Calculated properties

A Ga atom (bonded to 4 O; 3.50 Å from the defect) at an O vacancy holding two H (charge +2; as one H on metal and a hydroxyl; the missing O was bonded to 1 Ga and 3 Zn; nearest metals Zn at 1.8 Å, Zn at 1.9 Å, Zn at 2.7 Å, Ga at 3.1 Å and In at 3.4 Å) in amorphous InGaZnO4 was studied in HSE06 on r²SCAN geometries (remark: such values missed their lab check; a learned potential made the glass), where its ⁷¹Ga quadrupole coupling constant (C_Q) equals -11.8 MHz.